DFT results

DFT-r2SCAN run on F diffusion along the Σ5 (310)[001] symmetric tilt grain boundary in bcc W (remark: this method missed its lab check) finished: energy of the substitutional F above the most stable state of F there = 0.33 eV, energy of the interstitial F above the most stable state of F there = 0.00 eV
DFT-r2SCAN run on interfacial diffusion of F at the Ru(0001)/TiN(111) coincidence interface with Ti-terminated TiN, 16:13 coincidence cell, rotation angle 13.9°, TiN strained by 0.3% and 0.3% (remark: this method missed its lab check; an idealized interface) finished: energy of the substitutional F above the most stable state of F there = 0.69 eV, energy of the pair of substitutional F and a vacancy on Ru sites above the most stable state of F there = 1.27 eV, energy of the interstitial F above the most stable state of F there = 0.00 eV
DFT-r2SCAN run on F diffusion along the Σ5 (210)[001] symmetric tilt grain boundary in fcc Ir (remark: this method missed its lab check) finished: energy of the substitutional F above the most stable state of F there = 0.00 eV, energy of the pair of substitutional F and a vacancy on Ir sites above the most stable state of F there = 0.45 eV, energy of the interstitial F above the most stable state of F there = 0.23 eV